{"formula": "Ti2PdCu3Al2", "sg": "P-4m2", "xc": "r²SCAN", "elastic constant C11 [GPa]": 266, "elastic constant C12 [GPa]": 57.3, "elastic constant C13 [GPa]": 141, "elastic constant C33 [GPa]": 187, "elastic constant C44 [GPa]": 106, "elastic constant C66 [GPa]": 24.5}
{"formula": "Mg15Sn", "sg": "P-6m2", "xc": "r²SCAN", "unscreened plasma frequency [eV]": 5.36, "√⟨v_F²⟩ [×10⁵ m/s]": 8.03, "ρλ [×10⁻¹⁶ Ω m²]": 14.5, "ωp,min [eV]": 5.30, "maximum plasma frequency [eV]": 5.38, "ρλ along the most favorable axis [×10⁻¹⁶ Ω m²]": 14.3}
{"formula": "CaNi5In", "sg": "R-3m, #166", "xc": "r²SCAN", "shear modulus of elasticity [GPa]": 55.3, "tensile modulus [GPa]": 145, "negative ratio of transverse to axial strain": 0.31, "mass density [g/cm³]": 7.51, "bulk modulus under hydrostatic loading [GPa]": 128, "universal anisotropy": 0.22}
{"formula": "CsCuVCl6", "sg": "C2, #5", "xc": "r2SCAN+U+rVV10", "effective mass mn* for electrons 3° away from [101] [mₑ]": 7.4, "me* along b [mₑ]": 12, "effective mass mn* for electrons 7° away from [10−1] [mₑ]": 32}
{"formula": "TaNb2In", "sg": "P4/mmm", "xc": "r²SCAN", "interband ε2 averaged over 800–2500 nm": 36}
{"formula": "Rb2LiYAt6", "sg": "Fm-3m, #225", "xc": "r2SCAN+rVV10 shifted to the HSE06 gap", "direct optical absorption onset E_onset at 10 μm⁻¹ [eV]": 3.78, "α at 589 nm (direct transitions only) [per μm]": 0.00, "ideal PCE at 0.5 μm absorber thickness (direct transitions only) [%]": 1.2}
{"formula": "Sc5AuIn4", "sg": "P4/mmm", "xc": "r²SCAN", "unscreened plasma frequency [eV]": 3.67, "√⟨v_F²⟩ [×10⁵ m/s]": 4.31, "ρλ [×10⁻¹⁶ Ω m²]": 18.0, "ωp,min [eV]": 3.52, "maximum plasma frequency [eV]": 3.94, "ρλ along the most favorable axis [×10⁻¹⁶ Ω m²]": 17.3}
{"formula": "Ca2RuNbO6", "sg": "P21/m, #11", "xc": "r²SCAN", "theoretical energy gap Eg in the insulating spin channel [eV]": 0.87}
{"formula": "ErAuO3", "sg": "P21/m", "xc": "r²SCAN", "formation energy [eV/atom]": -2.12}
{"formula": "Hf5MnSn2", "sg": "I4/mcm", "xc": "r²SCAN", "mean Bader atomic volume of hafnium [Å^3]": 17.6, "mean Bader atomic volume of manganese [Å^3]": 19.9, "mean Bader atomic volume of tin [Å^3]": 29.7}
{"formula": "BaThAs2", "sg": "R-3m, #166", "xc": "r2SCAN+rVV10", "barium 5p occupation number per atom": 6.0, "occupied Ba 5p band center relative to the valence band maximum [eV]": -12.78, "thorium 6d occupation number per atom": 2.4, "thorium 5f occupation number per atom": 0.5, "occupied Th 5f band center relative to the valence band maximum [eV]": -0.81, "arsenic 4s occupation number per atom": 1.6}
{"formula": "TaNbCo2Sn2", "sg": "Pm", "xc": "r²SCAN", "me* [mₑ]": 1.40}